HSE06 on r2SCAN geometries gives Zn2SnO4 (P4122) with Sb at 1.5×10²¹ cm⁻³ on 6.25% of Zn sites (neutral dopant in a periodic supercell, site coordinated by 4 O, undoped r2SCAN lattice parameters, site symmetry 2, without SOC) (remark: not checked against measurements; the Fermi level is uncertain) an εF − εc of 0.950 eV.
r2SCAN meta-GGA gives W_Ge-doped rutile-type GeO2 (P42/mnm) at 6.25% Ge-site occupancy (2.2×10^21 cm^-3) (neutral-dopant supercell, cell held at the pristine r2SCAN lattice, point symmetry mmm at the site, spin-orbit coupling omitted) (remark: not checked against measurements; another form is close in energy, and other methods may prefer it; the band is ill-defined, so it's taken as rigid; dopant states pin the Fermi level, so the carrier count is an estimate) an εF − εc of 0.167 eV.
TASK on r2SCAN geometries predicts that MgZnO2 (Pmc21) with Al on 6.25% of the Mg sites (1.3×10²¹ cm⁻³) (ordered alloy, periodic array of neutral dopants, at the undoped r2SCAN lattice, no spin-orbit coupling) (remark: not checked against measurements) has an εF − εc of 1.019 eV.
r2SCAN meta-GGA gives InN:Te (P6₃mc) with [Te] = 8.9×10²⁰ cm⁻³ (2.78% of N sites) (periodic dopants in charge state q = 0, undoped lattice parameters from r2SCAN, w/o SOC) (remark: not checked against measurements) a Fermi level relative to the conduction band minimum of the undoped host at the same electron concentration with a jellium background of 1.585 eV.
HSE06 on r2SCAN geometries predicts that Zn2SnO4 (P4122) with Al at 3.1×10²¹ cm⁻³ on 12.5% of Zn sites (charge-neutral periodic doping, site bonded to 6 oxygen atoms, cell fixed to the undoped r2SCAN lattice, no spin-orbit interaction) (remark: not checked against measurements) has a Fermi level relative to the conduction band minimum of the undoped host at the same electron concentration with a jellium background of 2.056 eV.
LAK on r2SCAN geometries gives Zn2SnO4 (P4122) with F on 1.56% of the O sites (7.7×10²⁰ cm⁻³) (periodic array of neutral dopants, site beside 3 Zn and 1 Sn, at the undoped r2SCAN lattice, site symmetry 1, no spin-orbit coupling) (remark: not checked against measurements; another form is close in energy, and other methods may prefer it) a Fermi level relative to the conduction band minimum of the undoped host at the same electron concentration with a jellium background of 0.947 eV.
TASK on r2SCAN geometries predicts that Zn2SnO4 (P4122) with Mo at 1.5×10²¹ cm⁻³ on 6.25% of Zn sites (charge-neutral periodic doping, site bonded to 6 oxygen atoms, cell fixed to the undoped r2SCAN lattice, no spin-orbit interaction) (remark: not checked against measurements) has an εF − εc of 1.249 eV.
r2SCAN meta-GGA gives wurtzite CdS (P6₃mc) containing 1.2×10²¹ cm⁻³ of I on the S site (6.25% substitution) (neutral dopant repeated periodically, cell clamped at the dopant-free r2SCAN+rVV10 lattice, SO coupling ignored) (remark: not checked against measurements) an εF − εc of 1.318 eV.
LAK on r2SCAN geometries predicts that InN:S (P6₃mc) with [S] = 8.9×10²⁰ cm⁻³ (2.78% of N sites) (periodic dopants in charge state q = 0, undoped lattice parameters from r2SCAN, w/o SOC) (remark: not checked against measurements) has an εF − εc for rigid undoped-host bands at matched electron concentration of 1.516 eV and a Fermi-level density of states N(EF) for the same number of electrons in rigid host bands of 1.6e+21 per eV per cm³.
TASK on r2SCAN+rVV10 geometries gives I-doped 2H-MoSe2 (P63/mmc, 6.25% of Se sites substituted, 2.0×10²¹ cm⁻³) (bulk layered compound, periodic impurities in the neutral charge state, lattice vectors from r2SCAN+rVV10 before doping, SOC off) (remark: not checked against measurements; the sampled k-points may miss some valleys) a Fermi level relative to the conduction band minimum of the undoped host at the same electron concentration with a jellium background of 0.178 eV.
LAK on r2SCAN+rVV10 geometries gives 2H-MoS2:Re (P63/mmc, [Re] = 5.8×10²⁰ cm⁻³, 3.12% of Mo sites) (bulk layered compound, periodic impurities in the neutral charge state, lattice vectors from r2SCAN+rVV10 before doping, SOC off) (remark: not checked against measurements) an εF − εc for rigid undoped-host bands at matched electron concentration of 0.077 eV and a Fermi-level density of states N(EF) for the same number of electrons in rigid host bands of 1.3e+22 per eV per cm³.
HSE06 on r2SCAN geometries gives wurtzite CdSe (P6₃mc) containing 1.1×10²¹ cm⁻³ of I on the Se site (6.25% substitution) (neutral dopant repeated periodically, cell clamped at the dopant-free r2SCAN+rVV10 lattice, SO coupling ignored) (remark: not checked against measurements) an εF − εc for rigid undoped-host bands at matched electron concentration of 1.535 eV and a Fermi-level density of states N(EF) for the same number of electrons in rigid host bands of 2e+21 per eV per cm³.
LAK on r2SCAN geometries gives α-Ga2O3 (R-3c) with a 2.08% Cl fraction on the O sublattice (1.3×10²¹ cm⁻³) (periodic dopants in charge state q = 0, undoped lattice parameters from r2SCAN, w/o SOC) (remark: not checked against measurements) a Fermi level relative to the conduction band minimum of the undoped host at the same electron concentration with a jellium background of 1.261 eV.
TASK on r2SCAN geometries gives InN:Se (P6₃mc) with [Se] = 8.9×10²⁰ cm⁻³ (2.78% of N sites) (periodic dopants in charge state q = 0, undoped lattice parameters from r2SCAN, w/o SOC) (remark: not checked against measurements) a Fermi level relative to the conduction band minimum of the undoped host at the same electron concentration with a jellium background of 1.546 eV.
HSE06 on r2SCAN geometries predicts that BP (space group F-43m) doped with Sn to 2.7×10²¹ cm⁻³ (6.25% substitution of B) (periodic dopants in charge state q = 0, undoped lattice parameters from r2SCAN, w/o SOC) (remark: not checked against measurements) has an εF − εc for rigid undoped-host bands at matched electron concentration of 0.476 eV and a Fermi-level density of states N(EF) for the same number of electrons in rigid host bands of 9.5e+21 per eV per cm³.
LAK on r2SCAN+rVV10 geometries predicts that R3m γ-InSe with 2% Cl_Se (Cl concentration 3.4×10²⁰ cm⁻³) (bulk layered crystal, neutral dopants (q = 0) in a periodic array, site coordinated by 3 In in the higher-z half of its layer, cell vectors fixed at the undoped r2SCAN+rVV10 lattice, no spin-orbit interaction) (remark: not checked against measurements) has an εF − εc for rigid undoped-host bands at matched electron concentration of 0.608 eV and a Fermi-level density of states N(EF) for the same number of electrons in rigid host bands of 4e+21 per eV per cm³.